With r2SCAN+rVV10, we obtain for SrCdSCl2 [P2/m, #10] an average volume per atom of 26 Å3/atom.

Calculations on KNiGaF6 [P312] with r2SCAN meta-GGA yield an average volume per atom of 15 Å3/atom.

Calculations on Ba2SrLu4O9 [R32, #155] (at 5 GPa) with r2SCAN meta-GGA yield an average volume per atom of 15 Å3/atom.

With vdW-DF2, we obtain for Zn5SeTe4 [I-4m2] an average volume per atom of 30 Å3/atom.